First-principles data

* reaction Ti(N(CH3)2)3(Cp)* → Ti(CH3NCH2)(N(CH3)2)2(Cp)* + H* on Si-terminated C54-TiSi2(111) precovered with 13.2 H per nm², cell cross-section 1.82 nm^2: harmonic transition-state theory on rev-vdW-DF2 (remark: this method missed its lab check on clean surfaces' barriers; the layer has a lower arrangement that the search missed; the surface itself rearranges; counts from the reactant's rearranged layer; the top may be too high, as its layer is in a higher form than the reactant's; the search may have missed a lower arrangement of the layer; may include a further rebuilding of the surface; no saddle, and the path may rise further; may be too fast, as any rise to the separated fragments isn't counted) log10 of the reactive sticking coefficient at 300 °C, neglecting site blocking by the layer -9.8
* surface step CH3OH* → CH3* + OH* on Ru (10-15) precovered by 1.8 (EtCp) per nm², cell cross-section 1.69 nm^2: harmonic transition-state theory on rev-vdW-DF2 (remark: this method missed its lab check on clean surfaces' barriers; any barrier to entering the layer is left out; only an estimate, as no saddle converged) log10 of the reactive sticking coefficient at 300 °C, neglecting site blocking by the layer -1.2
* reaction AlH3(N(CH3)3)* → AlH3* + N(CH3)3* on Ir(111) precovered with 6.8 Cl per nm², cell cross-section 1.03 nm^2: harmonic transition-state theory on optB88-vdW//rev-vdW-DF2 (remark: the same calculation in rev-vdW-DF2 missed its lab check on clean surfaces' barriers; only an estimate, as no saddle converged; may be too fast, as any rise to the separated fragments isn't counted) log10 of the reactive sticking coefficient at 300 °C, neglecting site blocking by the layer 0.0
* the reaction Co(CO)4* → Co(CO)3* + CO* on Co/Si-terminated CoSi(100) precovered with 20.5 Co per nm², 1.17 nm² cell: harmonic transition-state theory on r²SCAN+rVV10//rev-vdW-DF2 (remark: the same calculation in rev-vdW-DF2 missed its lab check on clean surfaces' barriers; the energy of spin polarization is rev-vdW-DF2's; the slab's lower magnetic state isn't used; may be too fast, as any rise to the separated fragments isn't counted) log10 of the reactive sticking coefficient at 300 °C 0.0
* the reaction Rh(Me-amd)(CO)2* → Rh(CO)2* + Me-amd* on Rh(111) precovered with 5.1 C2H5 per nm², 1.57 nm² cell, Me-amd: N,N'-dimethylacetamidinate: harmonic transition-state theory on optB88-vdW//rev-vdW-DF2 (remark: the same calculation in rev-vdW-DF2 missed its lab check on clean surfaces' barriers; any barrier to entering the layer is left out; no saddle, and the path may rise further; may be too fast, as any rise to the separated fragments isn't counted) log10 of the reactive sticking coefficient at 300 °C, neglecting site blocking by the layer -8.7
* the reaction Al(CH3)2Cl* → Al(CH3)Cl* + CH3* on Al/Co-terminated CoAl(110) precovered with 6.6 CH3 per nm², 0.91 nm² cell: harmonic transition-state theory on optB88-vdW//rev-vdW-DF2 (remark: the same calculation in rev-vdW-DF2 missed its lab check on clean surfaces' barriers; the barrier may be too high, as the path starts above the reactants' lowest state; the saddle has no imaginary mode on a rigid slab; may be too fast, as any rise to the separated fragments isn't counted) log10 of the reactive sticking coefficient at 300 °C, neglecting site blocking by the layer -11.3
* reaction MoCp2Cl2* → Mo(cyclo[CCHCHCHCH])CpCl2* + H* on Mo(110) precovered with 9.1 CO per nm², cell cross-section 1.75 nm^2: harmonic transition-state theory on RPBE//rev-vdW-DF2 (remark: any barrier to entering the layer is left out; may be too fast, as any rise to the separated fragments isn't counted) log10 of the reactive sticking coefficient at 300 °C, neglecting site blocking by the layer -26.0
* bond scission in SiH3N(CH3)2* to give N(CH3)2* and SiH3* on Si-terminated TaSi2(10-12) with a pre-existing F adlayer of 15.7 atoms per nm², cell cross-section 1.53 nm^2: harmonic transition-state theory on optB88-vdW//rev-vdW-DF2 (remark: the same calculation in rev-vdW-DF2 missed its lab check on clean surfaces' barriers; the layer has a lower arrangement that the search missed; the barrier may be too high, as the path starts above the reactants' lowest state; the surface itself rearranges; counts from the reactant's rearranged layer; the top may be too high, as its layer is in a higher form than the reactant's; the search may have missed a lower arrangement of the layer; may include a further rebuilding of the surface; only an estimate, as no saddle converged; may be too fast, as any rise to the separated fragments isn't counted) log10 of the reactive sticking coefficient at 300 °C, neglecting site blocking by the layer -16.0
* elementary step SiH3Cl(ads) → SiH3(ads) + Cl(ads) on PF3-precovered (2.9 nm⁻²) δ-Ni2Si(100) with Ni termination, indexed in the b < a < c setting, cell cross-section 1.05 nm^2: harmonic transition-state theory on rev-vdW-DF2 (remark: this method missed its lab check on clean surfaces' barriers; the barrier may be too high, as the path starts above the reactants' lowest state; the layer rearranges into a higher form than its reference, and a lower one may exist) log10 of the reactive sticking coefficient at 300 °C, neglecting site blocking by the layer 0.0
* reaction Ni(iPr-amd)2* → Ni(iPr-amd)* + iPr-amd* on Al/Ni-terminated NiAl(110) precovered with 21.9 Ni per nm², 1.64 nm² cell, iPr-amd: N,N'-diisopropylacetamidinate: harmonic transition-state theory on RPBE//rev-vdW-DF2 (remark: the barrier may be far too high, as the path may not begin at the reactant's lowest pose; the surface itself rearranges; may include the slab's own magnetism; the program warned about an electronic state; may be too fast, as any rise to the separated fragments isn't counted) log10 of the reactive sticking coefficient at 300 °C -3.5
* splitting of adsorbed SiCl2 into adsorbed SiCl and one chlorine adatom on Si-terminated Mo3Si(110) with silicon predeposited at an areal density of 14.8 atoms/nm², cell cross-section 1.35 nm^2: harmonic transition-state theory on optB88-vdW//rev-vdW-DF2 (remark: the same calculation in rev-vdW-DF2 missed its lab check on clean surfaces' barriers; the layer has a lower arrangement that the search missed) log10 of the reactive sticking coefficient at 300 °C 0.0
* the reaction AlH3(N(CH3)3)* → AlH3* + N(CH3)3* on Al/Ir-terminated IrAl(110) precovered with 6.8 Cl per nm², 1.02 nm² cell: harmonic transition-state theory on optB88-vdW//rev-vdW-DF2 (remark: the same calculation in rev-vdW-DF2 missed its lab check on clean surfaces' barriers; any barrier to entering the layer is left out; may be too fast, as any rise to the separated fragments isn't counted) log10 of the reactive sticking coefficient at 300 °C, neglecting site blocking by the layer 0.0
* Al(CH3)2Cl* → Al(CH3)2* + Cl* on Al/Sc-terminated Al3Sc(111) with 3.0 Cp/nm² preadsorbed, cell cross-section 2.03 nm^2: harmonic transition-state theory on optB88-vdW//rev-vdW-DF2 (remark: the same calculation in rev-vdW-DF2 missed its lab check on clean surfaces' barriers; the saddle has no imaginary mode on a rigid slab; the surface itself rearranges; may include a further rebuilding of the surface; may be too fast, as any rise to the separated fragments isn't counted) log10 of the reactive sticking coefficient at 300 °C, neglecting site blocking by the layer -0.6
* surface reaction SiH2I2* → SiHI2* + H* on silicon-terminated NbSi2(10-12) precovered with 3.9 N(CH3)2/nm², cell cross-section 1.53 nm^2: harmonic transition-state theory on RPBE//rev-vdW-DF2 (remark: the surface itself rearranges; the layer rearranges into a higher form than its reference, and a lower one may exist; any barrier to entering the layer is left out; only an estimate, as no saddle converged) log10 of the reactive sticking coefficient at 300 °C, neglecting site blocking by the layer -25.1
* reaction Ni(EtCp)2* → Ni(cyclo[C(CHCH3)CHCHCHCH])(EtCp)* + H* on Ni/Si-terminated NiSi(111) precovered with 5.2 Cl per nm², cell cross-section 1.54 nm^2: harmonic transition-state theory on RPBE//rev-vdW-DF2 (remark: the layer rearranges into a higher form than its reference, and a lower one may exist; the search may have missed a lower arrangement of the layer; any barrier to entering the layer is left out; may be too fast, as any rise to the separated fragments isn't counted) log10 of the reactive sticking coefficient at 300 °C, neglecting site blocking by the layer -19.8
* surface RhCl(CO)2 splitting into RhCl(CO) and CO, all adsorbed, on Al/Rh-terminated RhAl(110) precovered with 5.9 CH3 per nm², cell cross-section 1.01 nm^2: harmonic transition-state theory on rev-vdW-DF2 (remark: this method missed its lab check on clean surfaces' barriers; any barrier to entering the layer is left out; may be too fast, as any rise to the separated fragments isn't counted) log10 of the reactive sticking coefficient at 300 °C, neglecting site blocking by the layer 0.0
* the reaction Al(CH3)3* → Al(CH3)2* + CH3* on Al-terminated Al3Ti(110) precovered with 17.9 Ti per nm², 1.4 nm² cell: harmonic transition-state theory on optB88-vdW//rev-vdW-DF2 (remark: the same calculation in rev-vdW-DF2 missed its lab check on clean surfaces' barriers; the surface itself rearranges; the program warned about an electronic state; no saddle was found on the path) log10 of the reactive sticking coefficient at 300 °C 0.0
* surface reaction Ni(CH2CHCH2)2* → Ni(CH2CHCH2)(CH2CCH2)* + H* on silicon-terminated NiSi2(111) precovered with 5.2 CH2CHCH2/nm², cell cross-section 1.15 nm^2: harmonic transition-state theory on optB88-vdW//rev-vdW-DF2 (remark: the same calculation in rev-vdW-DF2 missed its lab check on clean surfaces' barriers; the layer has a lower arrangement that the search missed; the surface itself rearranges; the search may have missed a lower arrangement of the layer; may be too fast, as any rise to the separated fragments isn't counted) log10 of the reactive sticking coefficient at 300 °C, neglecting site blocking by the layer -21.3
* CuCl* dissociation step to Cu* + Cl* on θ-phase CuAl2(001), Al termination, 5.5 Cu per nm² precoverage, cell cross-section 1.46 nm^2: harmonic transition-state theory on optB88-vdW//rev-vdW-DF2 (remark: the same calculation in rev-vdW-DF2 missed its lab check on clean surfaces' barriers; the layer has a lower arrangement that the search missed; the surface itself rearranges; the layer rearranges into a lower form than its reference; a lower path, on which other bonds change too, may exist) log10 of the reactive sticking coefficient at 300 °C 0.0
* the reaction Al(acac)(CH3)2* → Al(CH3)2* + acac* on Pt(111), acac: acetylacetonate: harmonic transition-state theory on r²SCAN+rVV10//rev-vdW-DF2 (remark: the same calculation in rev-vdW-DF2 missed its lab check on barriers; a reactant or product has no intact minimum; further bonds break past the saddle) log10 of the reactive sticking coefficient at 300 °C 0.0
* the reaction Ru(chd)(CO)3* → Ru(CO)3* + chd* on Al-terminated RuAl(100) precovered with 14.9 Al per nm², 1.61 nm² cell, chd: 1,3-cyclohexadiene: harmonic transition-state theory on RPBE//rev-vdW-DF2 (remark: the layer is metastable; DFT didn't follow the whole path; may be too fast, as any rise to the separated fragments isn't counted) log10 of the reactive sticking coefficient at 300 °C -23.3
* the reaction MoBr4* → MoBr3* + Br* on Si-terminated tetragonal MoSi2(112) precovered with 8.1 Cl per nm², 1.24 nm² cell: harmonic transition-state theory on r²SCAN+rVV10//rev-vdW-DF2 (remark: the same calculation in rev-vdW-DF2 missed its lab check on clean surfaces' barriers; the layer has a lower arrangement that the search missed; the saddle has no imaginary mode on a rigid slab; the surface itself rearranges; the layer rearranges into a higher form than its reference, and a lower one may exist; may include a further rebuilding of the surface; may be too fast, as any rise to the separated fragments isn't counted) log10 of the reactive sticking coefficient at 300 °C, neglecting site blocking by the layer -17.8